Simulation summary

Crystal, System, Functional, Remark, Lowest harmonic normal-mode frequency within the band [cm⁻¹], Harmonic wave number of the uppermost mode in the band [cm⁻¹]
"hydroxylated monoclinic HfO2(-111), with 2.3 terminal OH and 2.3 bridging OH per nm²", "band of the bend of OH bonded to two Hf (the higher in wavenumber of 2 such; 2 modes per cell) at the reacting site before the step OH* + EtSH → SEt* + H2O, 1.3 nm² cell", r2SCAN+rVV10, such values missed their lab check in r2SCAN+rVV10, 1080, 1088